Calculated properties

According to M06, Pb3SeTe2 (space group Immm, #71) has a calculated smallest direct gap of 1.385 eV.

According to HSE06+D3, SnCl3Br (space group Pmn21) (at 1.5 GPa) has a calculated smallest direct gap of 4.300 eV.

At the DFT (LDA) level, Mg3BN3 (space group P4/mmm) (at 12 GPa) shows a calculated smallest direct gap of 0.454 eV.

According to hybrid DFT (HSE06), Hg3Se2Te (space group C2) has a calculated smallest direct gap of 0.981 eV.

At the M06-HF level, CdAs2 (space group I4122, #98) (uniaxial strain ∥ [110]: -1.6%) shows a calculated smallest direct gap of 5.339 eV.

According to DFT (PBEsol), AuRbS (space group Cmcm, #63) (with the lattice vectors of KAuS) has a calculated smallest direct gap of 2.144 eV.

At the r²SCANh level, Cu2CaSiS4 (space group I-42m, #121) shows a calculated smallest direct gap of 3.071 eV.

At the GW (G₀W₀@HSE06) level, Na2HgCl4 (space group Cmmm) shows a calculated smallest direct gap of 5.136 eV.

According to hybrid DFT (HSE06), Al2GaInN4 (space group I-42m, #121) ((001) in-plane biaxial strain of +2.4%, no out-of-plane cell relaxation) has a calculated smallest direct gap of 2.849 eV.

According to mBJ, GaBP2 (space group P-4m2, #115) (uniaxial strain ∥ [100]: -1.6%) has a calculated smallest direct gap of 1.371 eV.

At the r²SCAN50 level, Ag2SiSe3 (space group P21/c) (-1.2% uniaxial strain along [010]) shows a calculated smallest direct gap of 4.448 eV.

According to GW (G₀W₀@HSE06), AgGaSe2 (space group P-4m2) has a calculated smallest direct gap of 1.261 eV. As measured, AgGaSe2 (chalcopyrite, I-42d) has a band gap of 1.74 eV (direct).

According to DFT (r2SCAN), GaIn6PAs6 (space group R3m, #160) (remark: doubtful: the gap is so narrow that the bands may be crossed or inverted) has a calculated smallest direct gap of 0.024 eV.

At the hybrid DFT (HSE06) level, BiTeO (space group I4/mmm, #139) (with the lattice vectors of BiSeO) (remark: doubtful) shows a calculated smallest direct gap of 0.970 eV.

According to DD-PBE0, Al2InN3 (space group P3m1, #156) has a calculated smallest direct gap of 2.440 eV.

At the evGW@r²SCAN level, Al3GaN2P2 (space group Pm, #6) (uniaxial strain ∥ [001]: +1.5%) shows a calculated smallest direct gap of 2.209 eV.

At the hybrid DFT (HSE06) level, Co2LuLaSi2 (space group Imma, #74) (uniaxial strain ∥ [100]: -2.4%) (remark: doubtful) shows a calculated smallest direct gap of 0.496 eV.

At the PBEsol+SOC level, rock-salt SnTe shows a calculated smallest direct gap of 0.248 eV. When it is measured, the band gap is 0.18 eV (NaCl type, 300 K).

At the DFT (LDA) level, Ga2Al3P4As (space group Imm2) shows a calculated smallest direct gap of 1.438 eV.

At the hybrid DFT (HSE06) level, Al6As5Sb (space group P3m1, #156) ((0001) in-plane biaxial strain of +3%, no out-of-plane cell relaxation) shows a calculated smallest direct gap of 1.306 eV.

At the DFT (LDA) level, Sn4HfS6Se4 (space group P3m1, #156) (+1.5% equibiaxial strain in (0001)) shows a calculated smallest direct gap of 0.777 eV.

According to DFT (r2SCAN), Al5P4As (space group R3m, #160) has a calculated smallest direct gap of 2.717 eV.

At the hybrid DFT (HSE06) level, AgCuIn2Te4 (space group I-4) (at 1 GPa) shows a calculated smallest direct gap of 1.050 eV.

At the OFR2 level, KCsH2Br4 (space group I422, #97) (with the lattice vectors of CsKH2Cl4) shows a calculated smallest direct gap of 4.920 eV.